Crystal; Theory; Remark; Result
amorphous Si0.56Zr0.23Sr0.16Mg0.05O0.65N0.76; r2SCAN meta-GGA; a learned potential made the glass; static dielectric constant 13.0
amorphous Ge8As39Se46S7 (at.%); r2SCAN+rVV10; a learned potential made the glass; "mass density (ρ) 4.232 g/cc; Young's modulus of elasticity 16.3 GPa; average number of nearest neighbors per atom 2.56; avg. bond length 2.410 angstrom; formation energy E_f -0.0675 eV atom⁻¹"
amorphous Ge29Sb11S60 (at.%); r2SCAN with HSE06's shift; "a learned potential made the glass; this method failed a lab check: Tauc gap, between like materials"; calculated Tauc gap 1.89 eV
amorphous Ta60Ba40 oxide; r2SCAN meta-GGA; a learned potential made the glass; static dielectric constant 14.0
amorphous Sn57Si25W18 oxide; r2SCAN meta-GGA; a learned potential made the glass; static dielectric constant 10.6
amorphous Ge47Te29Se15S9; r2SCAN+rVV10; a learned potential made the glass; "mass density (ρ) 4.991 g/cc; Young's modulus of elasticity 27.9 GPa; average number of nearest neighbors per atom 2.93; avg. bond length 2.574 angstrom; formation energy E_f -0.0362 eV atom⁻¹"
amorphous Si0.56Ca0.32Ba0.12O0.68N0.58; r2SCAN meta-GGA; a learned potential made the glass; static dielectric constant 10.9
amorphous Al90Mg10 oxide; r2SCAN with HSE06's shift; a learned potential made the glass; "calculated Tauc gap 5.30 eV; refractive index (633 nm) 1.676"